compound, space group, system, method, lowest ω_opt(Γ) (< 0 if imaginary) [cm-1]
GeSi5, #44, +2% strain applied along the [001] axis, GFN1-xTB (tight binding), 101.3